First-principles data

Within TASK, an O vacancy near the interface of m-HfO2(001) on a-SiO2 (0.6 Å from interface 1 on the amorphous SiO2 side) (remark: one site in one model; shallow levels aren't counted) is found to have a stable charge with the Fermi level at the VBM of monoclinic HfO2 of 2 e and a stable charge with the Fermi level at the CBM of monoclinic HfO2 of -1 e.